At the DFT (r2SCAN) level, CdSnZn2Te4(100) surface (space group C2/m) (13.7 Å thick layer) shows a work function of 4.58 eV. According to v2-sregTM, a (110) surface slab of ordered SrMg0.5Zn0.5 (≈8-Å-thick layer) has a work function of 2.97 eV. At the r2SCAN+SOC level, Sr2Ir2CuSi3(010) surface (space group Amm2) (10.5 Å thick layer) shows a work function of 3.60 eV. According to DFT (PBEsol), a (010) film of MoCr (about 11 Å thick ({110} on the underlying cubic axes)) has a work function of 4.67 eV. According to hybrid DFT (HSE06), Zr2In(001) surface (space group C2/m) (6.9 Å thick layer) has a work function of 3.62 eV. At the DFT (r2SCAN) level, PtNi2(010) surface (space group C2/m) (5.5 Å thick layer) shows a work function of 5.10 eV. According to DFT-LDA, an isolated sheet of nickel selenide (space group R-3m) (4 monolayers) has a work function of 4.74 eV. At the SOGGA level, the point defect Ti_Te^× (next to 3 Hf) in a sheet of Hf2TiTe6 (supercell of 27 atoms) (remark: doubtful) shows a work function of 4.65 eV. At the DFT (r2SCAN) level, BaPdCuSi(11-20) surface (space group R3m) (6.3 Å thick layer) shows a work function of 2.79 eV. According to DFT (PBEsol), HfZrC(11-20) surface (space group P3m1) (8.2 Å thick layer) has a work function of 3.22 eV. According to HISS, NbNi2Al(110) surface (space group P4/mmm) (9.8 Å thick layer) has a work function of 4.39 eV. According to r2SCAN+SOC, ordered Ta0.5Nb0.5W(110) surface (space group P4/mmm) (4.5 Å thick layer) has a work function of 4.63 eV.